Simulation summary

α-aluminum(III) oxide, Mg$_\text{Al}$–H$_\text{i}$, charge +2, spin 1, about C1 symmetry, nucleus: Al with 6 O at 1.83 to 2.00 Å, 3.26 Å from the atom with the most spin | PBEsol on HSE06 geometries | quadrupole coupling eQVzz/h of ²⁷Al -2.48 MHz | net spin on the atom (in its Voronoi cell) -0.005 electrons
wurtzite aluminium nitride [P6$_{3}$mc, #186], Al$_\text{i}$, charge +2, spin 1/2, about C3v symmetry, nucleus: Al with 3 N at 1.83 Å and 6 Al at 2.41 Å, part of the defect and with the most spin | HSE06 hybrid DFT (remark: this charge is never the stable one) | quadrupole coupling eQVzz/h of ²⁷Al -6.57 MHz | field-gradient asymmetry η 0.00 | net spin on the atom (in its Voronoi cell) 0.378 electrons | net s spin on the atom (in its PAW sphere) 0.110 electrons | net p spin on the atom (in its PAW sphere) 0.125 electrons | net d spin on the atom (in its PAW sphere) 0.012 electrons